Q: What does HSE06+D3 give for monoclinic BiS2 (bismuth disulfide) in #12?
A: The average distance from S to the nearest atom is 2.318 angstrom.

Task: estimate the r²SCAN result for monoclinic BaAg2GeSe3S in #8.
Answer: average distance from S to the nearest atom 2.222 angstrom and average distance from Se to the nearest atom 2.361 angstrom

Task: estimate the HSE result for orthorhombic Ca2SnS2O2 in #55.
Answer: average distance from S to the nearest atom 2.433 angstrom

Task: estimate the HSE06+D3 result for monoclinic AgGaP2Se4S2 in #5.
Answer: average distance from S to the nearest atom 2.018 angstrom and average distance from Se to the nearest atom 2.193 angstrom

Task: estimate the HSE result for monoclinic Ba2SiS4 (barium thiosilicate) in #11.
Answer: average distance from S to the nearest atom 2.119 angstrom

Task: estimate the HSE result for monoclinic K2SrZn2S4 in #12.
Answer: average distance from S to the nearest atom 2.355 angstrom

Task: estimate the rVV10 result for triclinic W2Sn2Te5S3 in #1.
Answer: average distance from S to the nearest atom 2.385 angstrom